formula, space group, system, method, result, expt.
GaAlNP, Pmm2, -, PET-OMat-S (machine-learned potential), lowest zone-center optical phonon frequency (negative if imaginary) 150.7 cm^-1, -
Sc₂TiNbAg₄, No. 25, -, PET-OMat-S (machine-learned potential), lowest zone-center optical phonon frequency (negative if imaginary) 51.61 cm^-1, -
Mg₃SSe₂, No. 119, -, PET-OMat-S (machine-learned potential), lowest zone-center optical phonon frequency (negative if imaginary) 69.61 cm^-1, -
ordered Hg₀.₅Cd₀.₅Te, No. 186, in the unit cell of HgZnTe₂, DFT (PBE), lowest zone-center optical phonon frequency (negative if imaginary) 11.93 cm^-1, -
PbGe₂Se₃, No. 71, -, MACE-MPA-0 (machine-learned potential), lowest zone-center optical phonon frequency (negative if imaginary) -90.45 cm^-1, -
rutile HfO₂, -, uniaxial strain ∥ [110]: +2%, DFT (PBEsol), lowest zone-center optical phonon frequency (negative if imaginary) 95.99 cm^-1; one-third of the trace of the high-frequency dielectric tensor 4.712; polarization-averaged long-wavelength refractive index 2.171, "unstrained HfO2 (phase not stated): electronic permittivity = 4 (from refractive index squared), refractive index = 2.122 (at 589 nm)"
SnGe2SiO8, P2/m, -0.5% biaxial strain in the (001) plane, DFT (PBEsol), lowest zone-center optical phonon frequency (negative if imaginary) 142.4 cm^-1; one-third of the trace of the high-frequency dielectric tensor 4.235; polarization-averaged long-wavelength refractive index 2.058, -
MgH₂SeO₅, No. 15, in the unit cell of MgH₂SO₅, SevenNet-l3i5 (machine-learned potential), lowest zone-center optical phonon frequency (negative if imaginary) 62.24 cm^-1, -
ZnGeN₂, No. 160, +1.6% (0001) biaxial strain, PET-OMAD-S (machine-learned potential), lowest zone-center optical phonon frequency (negative if imaginary) 119.7 cm^-1, -
TiYLu₂O₆, No. 155, -, SevenNet-l3i5+D3(BJ) (machine-learned potential), lowest zone-center optical phonon frequency (negative if imaginary) -222.0 cm^-1, -
NbW₃S₈, No. 187, -, GFN1-xTB (tight binding), lowest zone-center optical phonon frequency (negative if imaginary) 12.47 cm^-1, -
GaInAl₂O₆, No. 164, -, DFT (PBEsol), lowest zone-center optical phonon frequency (negative if imaginary) 97.76 cm^-1; one-third of the trace of the high-frequency dielectric tensor 3.895; polarization-averaged long-wavelength refractive index 1.974; Δn (ne − no) -0.067, -